Simulation summary

A (100) slab of HgIn$_{2}$ in I4/mmm (5.1 Å thick film) was studied in PET-MAD-S 1.6 (machine-learned potential), where its surface energy equals 0.46 J m-2.

Within LDA, Al$_{4}$BAs$_{5}$ in R3m is found to have a computed maximum bandgap in the neighbourhood of the Fermi energy of 0.251 eV and a computed HOMO-LUMO energy gap ΔE$_{HL}$ of 0.251 eV.

Within AM05, a (11$\bar{2}$0) slab of Li$_{2}$TaNbO$_{6}$ in R$\bar{3}$ (5.2 Å thick film) (remark: doubtful: it includes the strain energy of another functional's geometry) is found to have a surface energy of 0.92 J m-2.

A Li atom occupying a Ni lattice site ($\mathrm{Li_{Ni}}$) (site 1 of 6) in MnFe$_{2}$Pt$_{3}$Ni$_{6}$ in Pmm2 (doped with 16.7% lithium) was studied in SCAN, where its mean density of states in a window of roughly ±0.4 eV centred on E$_{F}$ equals 0.517 states/eV per atom, its spin polarization near the Fermi level equals -34.99 %, its total spin magnetic moment of the cell equals 14.54 μB and its largest local spin magnetic moment μ$_{spin}$ equals 3.780 μB.

A (101) slab of tetragonal MgF$_{2}$ (7.7 Å thick film) was studied in HSE06@PBE, where its VBM depth below vacuum equals 10.17 eV.

Within PBEsol, CaIn$_{2}$ in Cmcm (biaxially strained by +1% in the (10$\bar{1}$0) plane) is found to have a lattice parameter a of 4.923 Å, a lattice parameter b of 8.392 Å and a lattice parameter c of 7.714 Å.

A S atom occupying an As lattice site ($\mathrm{S_{As}}$) in In$_{2}$PAs in C222 (biaxial ε$_{∥}$ = +1% in (110) ({100} in cubic indices), 1/8 substitution) was studied in MACE-MPA-0 (machine-learned potential), where its energy of substitution equals -0.24 eV.

Within PBEsol, a neutral vacant Te site ($\mathrm{Va_{Te}}$) (next to 2 Pb and 4 Sn) in PbSnTe$_{2}$ in Cmmm (32-atom supercell under -1% (110) biaxial strain ({100} of the parent cubic lattice), pure-element chemical potentials) is found to have a defect formation energy of 2.06 eV.

A (0001) slab of hcp Li (7.6 Å thick film) was studied in LDA, where its work function φ equals 3.49 eV. Experiment gives Li (bcc, Im-3m) a work function of 2.9 eV (polycrystal, field emission).

A Cd atom occupying an Ag lattice site ($\mathrm{Cd_{Ag}}$) in Mg$_{2}$AgZn in Fm$\bar{3}$m (substituted fraction x = 1/8) was studied in PBE+D3 (remark: doubtful: it includes the strain energy of another functional's geometry), where its energy of substitution equals 0.98 eV.

B substituting for C (site 1 of 4) in 8H-SiC in P63mc (12.5% B) was studied in PBE, where its lattice parameter a equals 3.103 Å, its lattice parameter c equals 20.66 Å, its average distance from the dopant site to its 4 nearest neighbors equals 2.019 Å and its per-atom volume change ΔV/V$_{0}$ equals 2.530 %.

A Zn atom occupying an Al lattice site ($\mathrm{Zn_{Al}}$) (site 2 of 5) in NbTiAl$_{10}$ in P312 (substituted fraction x = 1/30) was studied in PBEsol, where its lattice parameter a equals 4.969 Å, its lattice parameter c equals 8.988 Å, its average distance from the dopant site to its 12 nearest neighbors equals 2.833 Å and its per-atom volume change ΔV/V$_{0}$ equals -0.162 %.

Within MACE-MPA-0 (machine-learned potential), a neutral O vacancy (site 2 of 4) in Ti2GeSiO8 in C2 (24-atom cell, from the pure elements) is found to have a defect formation energy of 5.68 eV.

A (11$\bar{2}$0) slab of Al$_{2}$AsSb in P3m1 (12.5 Å thick film) was studied in r²SCAN, where its CBM depth below vacuum equals 3.82 eV.

Within PBEsol, neutral interstitial In ($\mathrm{In_{i}}$) in InGaPSb in R3m (periodic cell with 28 atoms) is found to have a mean density of states in a window of roughly ±0.4 eV centred on E$_{F}$ of 0.168 states/eV per atom.

Within WC, a (110) slab of L10 NiZn (7.7 Å thick film) (remark: doubtful) is found to have a mean density of states in a window of roughly ±0.2 eV centred on E$_{F}$ of 0.518 states/eV per atom.

Within PBEsol, a Cd atom occupying a Zn lattice site ($\mathrm{Cd_{Zn}}$) (site 6 of 6) in Zn$_{3}$S$_{2}$Se in P3m1 (substituted fraction x = 1/18) is found to have an energy of substitution of 0.55 eV.

A (110) slab of zinc blende GaP in F$\bar{4}$3m (3.8 Å thick film) was studied in HSE06, where its VBM depth below vacuum equals 6.05 eV. Experimentally, it has an ionisation energy of 5.98 eV (single crystal, (110) face, 1x1 surface).

Within WC, a (0001) slab of trigonal Te in P3$_{1}$21 (7.9 Å thick film) (remark: doubtful: it includes the strain energy of another functional's geometry) is found to have a surface energy of 0.57 J m-2.

Within PBE, the (11-20) surface of Ag5In3 in P-3m1 (7.8 Å film) is found to have a mean density of states in a window of roughly ±0.2 eV centred on E$_{F}$ of 0.333 states/eV per atom.

Neutral S on the Se site ($\mathrm{S_{Se}}$) in In$_{2}$SeS in R3m (periodic cell with 28 atoms) was studied in PBE+D3(BJ), where its average outward displacement of the defect's nearest neighbors equals -0.033 Å and its max. displacement of host atoms equals 0.039 Å.

rock salt MgO was studied in PBE0, where its computed band gap E$_{g}$ equals 7.25 eV. When it is measured, the band gap is 7.5 eV (rocksalt, direct).

The (10-10) surface of Zr2AlN in P63/mmc (8.5 Å film) was studied in PBEsol, where its computed band gap E$_{g}$ equals 0.00 eV.

A (100) slab of ThCr2Si2-type BaPd$_{2}$As$_{2}$ (9.0 Å thick film) was studied in PBE (remark: doubtful), where its mean density of states in a window of roughly ±0.2 eV centred on E$_{F}$ equals 0.457 states/eV per atom.